Calculated properties

PET-OMat-S (machine-learned potential) gives tetragonal Cd3ZnPt2Pd6 (I4mm) a bulk modulus of 140 GPa.

rVV10 predicts that a sheet of Hf2TiS5Se (Cm) (1 layer) has a formation enthalpy of -1.4 eV per atom.

DFT-LDA predicts that a (110)-oriented monoclinic In2Ba3Ge4 surface (C2/m) (8.4 Å thick) has a density of states N(E) averaged over approximately E_F ± 0.2 eV of 0.396 states/eV per atom.

SevenNet-l3i5 (machine-learned potential) gives Rb2Li4Ac2Bi3Sb (Cm) an atomic volume of 35 Å^3/atom.

DFT-LDA predicts that monoclinic VLi3O4 (P2/c) has a CBM effective mass of 3.24 m_e.

GGA-PBEsol predicts that cubic Zn3BeSe4 (P-43m) has a formation enthalpy of -0.7 eV per atom.

MACE-MPA-0 (machine-learned potential) gives WPtNi (I4mm) a G_Hill of 91.23 GPa, an E_Hill of 243.3 GPa, an elastic constant C11 of 408.6 GPa, an elastic constant C12 of 173.8 GPa, an elastic constant C13 of 192.9 GPa and an elastic constant C33 of 282.0 GPa.

SevenNet-0 (machine-learned potential) predicts that a (10-11)-oriented rhombohedral ZnCu6 surface (R-3) (8.5 Å thick) has an E_surf of 1.6 J m⁻².